Simulation summary

An O atom (bonded to 3 In; to 2 In and 1 Zn without the defect; 1.90 Å from the defect) at an O vacancy (charge +2; the missing O was bonded to 3 In; nearest metals In at 2.0 Å, In at 2.0 Å, In at 2.2 Å, In at 3.4 Å and In at 3.4 Å) in amorphous oxide of In and Zn in the atomic ratio 2:1 was studied in LAK on r2SCAN geometries (remark: such values missed their lab check; a learned potential made the glass), where its quadrupole coupling C_Q of ¹⁷O equals 5.46 MHz.

An O atom (bonded to 4 Zn; 2.67 Å from the defect) at an O vacancy holding two H (charge +2; as one H on metal and a hydroxyl; the missing O was bonded to 4 Zn; nearest metals Zn at 1.9 Å, Zn at 2.0 Å, Zn at 2.2 Å, Zn at 2.4 Å and Zn at 2.7 Å) in amorphous oxide of In and Zn in the atomic ratio 1:5 was studied in HSE06 on r2SCAN geometries (remark: such values missed their lab check; a learned potential made the glass), where its quadrupole coupling C_Q of ¹⁷O equals -3.22 MHz.

Within LAK on r2SCAN geometries, an O atom (bonded to 4 Ga at 1.85 to 2.26 Å) in In-Ga-Zn oxide (amorphous, 1:4:1 metal atomic ratio) (pristine, quenched model 4) (remark: such values missed their lab check; a learned potential made the glass) is found to have a quadrupole coupling C_Q of ¹⁷O of 2.79 MHz.

Within r²SCAN, an O atom (bonded to 2 In and 2 Ga; 3.69 Å from the defect) at an O vacancy (charge +2; the missing O was bonded to 1 In and 2 Ga; nearest metals Ga at 2.1 Å, In at 2.1 Å, Ga at 2.2 Å, Ga at 2.6 Å and Ga at 3.4 Å) in amorphous In-Ga oxide (In:Ga = 1:2) (remark: such values missed their lab check; a learned potential made the glass; the sign means little, as η is near 1) is found to have a quadrupole coupling C_Q of ¹⁷O of -1.54 MHz and a field-gradient asymmetry η of 0.95.

An O atom (bonded to 3 In and 1 Zn; 2.86 Å from the defect) at interstitial H (charge +1; as a hydroxyl; nearest metals Zn at 2.3 Å, Zn at 2.4 Å, Zn at 2.5 Å, In at 2.6 Å and Zn at 2.7 Å) in amorphous In-Zn oxide (In:Zn = 1:2) was studied in r²SCAN (remark: such values missed their lab check; a learned potential made the glass; includes a lasting rearrangement of the glass), where its quadrupole coupling C_Q of ¹⁷O equals -2.59 MHz and its field-gradient asymmetry η equals 0.46.

Within r²SCAN, an O atom (bonded to 3 Ga and 1 Zn; to 2 Ga and 1 Zn without the defect; 3.51 Å from the defect) at interstitial H (charge -1; as a hydroxyl; nearest metals Ga at 2.4 Å, Ga at 2.5 Å, Ga at 2.9 Å, Ga at 3.0 Å and Ga at 3.2 Å) in amorphous oxide of Ga and Zn in the atomic ratio 5:1 (remark: such values missed their lab check; a learned potential made the glass; metals trap two of the electrons; includes a lasting rearrangement of the glass) is found to have a quadrupole coupling C_Q of ¹⁷O of -2.62 MHz and a field-gradient asymmetry η of 0.73.

Within LAK on r2SCAN geometries, an O atom (bonded to 1 Ga and 3 Zn at 1.89 to 2.11 Å) in amorphous oxide of Ga and Zn in the atomic ratio 1:5 (pristine, quenched model 3) (remark: such values missed their lab check; a learned potential made the glass) is found to have a quadrupole coupling C_Q of ¹⁷O of -2.56 MHz.

An O atom (bonded to 1 In and 2 Ga at 1.84 to 2.07 Å) in In-Ga-Zn oxide (amorphous, 3:2:1 metal atomic ratio) (pristine, quenched model 8) was studied in r2SCAN with semicore states (remark: such values missed their lab check; a learned potential made the glass), where its quadrupole coupling C_Q of ¹⁷O equals 4.89 MHz.